Calculated properties

compound; space group; functional; remark; E_f [eV per atom]; measured
InGa4As5; Imm2; DFT-PBE; -; -0.32; -
ilmenite-type MgGeO3; -; DFT-PBEsol; -; -2.27; MgGeO3 (phase not stated): formation enthalpy = -1208.3 kJ/mol (298 K)
rhombohedral ordered GaTe0.5Se0.5; R3m; PBE+D3(BJ); -; -0.41; -
rhombohedral GaCdInO4; R3m; SevenNet-0 (machine-learned potential); -; -1.53; -
trigonal Sn7C; P3m1; PET-MAD-S 1.6 (machine-learned potential); -; 0.48; -
tetragonal ZrV2H4; I41/a; DFT-PBEsol; doubtful: it includes the strain energy of another functional's geometry; -0.48; -
rhombohedral InGaO3; R-3; DFT-PBE; -; -1.64; -
monoclinic NiPd3Ge4; Pm; DFT-PBEsol; -; -0.46; -
trigonal Sn3SSe5; P3m1; DFT (r2SCAN); doubtful: it includes the strain energy of another functional's geometry; -0.43; -
rhombohedral Sc2HgS2Te2; R3m; MACE-MPA-0 (machine-learned potential); doubtful: it includes the strain energy of another functional's geometry; -0.85; -
MgCdZn2O4; Cm; DFT (LDA); doubtful: it includes the strain energy of another functional's geometry; -1.73; -
trigonal WSeTe; P-3m1; DFT-PBE; doubtful: it includes the strain energy of another functional's geometry; -0.28; -
trigonal VPtSe4; P-3m1; PBE+D3(BJ); -; -0.48; -
CsNaSnN2; P-4m2; DFT-PBE; doubtful: it includes the strain energy of another functional's geometry; 0.41; -
tetragonal CaPd2Ge2; I4/mmm; DFT-PBE; -; -0.70; -
tetragonal La2CoAlO6; P4/mmm; DFT-PBE; -; -2.76; -